DFT results

r²SCAN gives Ta2SiH (I4/mcm) a small-sphere absorption in water over the 400–700 nm range of 11 μm²/μm³ and a small-sphere absorption in water over the 700–1350 nm range of 6.0 μm²/μm³.
r²SCAN gives RuFeSc (Imma) a small-sphere absorption in water over the 400–700 nm range of 13 μm²/μm³ and a small-sphere absorption in water over the 700–1350 nm range of 3.5 μm²/μm³.